[transition-state theory on r2SCAN+rVV10] otherwise H-terminated Si(001)-(2×1), reaction GeH3* + H* → GeH2* + H2(g) (elimination from an adsorbed fragment; the group's H leaves with the other site's H, and its Ge atom bonds to that site) at the two atoms of one dimer (Si-GeH3 and Si-H), 2.36 nm² slab cell (remark: not checked against measurements; a lower path may exist; the saddle may be that of another motion): log10 of the rate constant of crossing the barrier in s⁻¹ (400 °C) = -5.7, log10 of the rate constant of crossing the barrier in s⁻¹ (600 °C) = -0.9, log10 of the rate constant of crossing the barrier in s⁻¹ (800 °C) = 2.1, log10 of the rate constant of crossing the barrier in s⁻¹ (1000 °C) = 4.2
[rev-vdW-DF2] an adlayer of CH3C on Si-terminated C54-TiSi2(111), 1.36 nm² cell (remark: not checked against measurements; the surface itself rearranges; lies above a mixture of thinner and denser layers in rev-vdW-DF2): mean formation energy per adsorbate (5.9 per nm², against CH4(g) and H2(g)) = 1.94 eV
[LAK] TiIrGe in Pnma, r2SCAN structure, axes b < a < c: ballistic conductance per area (across the (001) plane) = 0.508 ×10¹⁵ S/m², ballistic conductance per area (across the (100) plane) = 0.373 ×10¹⁵ S/m², ballistic conductance per area (across the (010) plane) = 0.413 ×10¹⁵ S/m², ballistic conductance per area (across the (110) plane) = 0.388 ×10¹⁵ S/m², ballistic conductance per area (across the (101) plane) = 0.449 ×10¹⁵ S/m², ballistic conductance per area (across the (011) plane) = 0.450 ×10¹⁵ S/m²
[r2SCAN meta-GGA] amorphous 1:4:1 indium-gallium-zinc oxide, O atom (bonded to 2 In and 1 Ga; 2.66 Å from the defect) at an O vacancy (charge 0; the missing O was bonded to 1 In and 2 Ga; nearest metals Ga at 1.3 Å, Ga at 1.6 Å, In at 2.2 Å, In at 3.4 Å and Ga at 3.4 Å) (remark: such values missed their lab check; a learned potential made the glass): quadrupole coupling C_Q of ¹⁷O = 5.16 MHz, field-gradient asymmetry η = 0.20
[HSE06 on r2SCAN geometries] cubic boron nitride in F-43m, intrinsic stacking fault (ISF) on (111), in-plane biaxial strain of +2% (positive = tensile): step in an electron's potential energy across the fault (going towards the cation face) = 0.115 eV
[transition-state theory on rev-vdW-DF2//r2SCAN+rVV10] hydroxylated rutile SnO2(110) with 4.7 terminal OH and 4.7 μ-OH per nm², reaction O-H* + GaMe3 → O-GaMe2* + CH4 (first ligand exchange), 1.29 nm² slab cell (remark: r2SCAN+rVV10 missed its lab check on barriers; a higher saddle may lie on the way; sensitive to the slab's thickness): log10 of the rate constant of crossing the barrier in s⁻¹ (from the adsorbed state, 300 °C) = 9.9, log10 of the rate constant of crossing the barrier in s⁻¹ (from the adsorbed state, 400 °C) = 10.3
[LC-ωPBE-D3(BJ)/SMD//B3LYP-D4] HF-induced splitting of the Si–N bond in a water-solvated silicon nitride cluster (Si(NH2)2F-NHSiH3), 4 additional explicit water molecules, 1 M etchant, associative mechanism (remark: this method missed its lab check; a structure keeps a stray imaginary mode; the vibrations don't confirm a saddle): Gibbs energy of the fifth transition state relative to the separated reactants (H transfer, 25 °C) = -29.7 kJ/mol
[RPBE//rev-vdW-DF2] reaction Al(dmap)(CH3)* → Al(dmap)* + CH3* on Cu(111), dmap: 1-dimethylamino-2-propoxide: activation barrier from the adsorbed reactant = 0.62 eV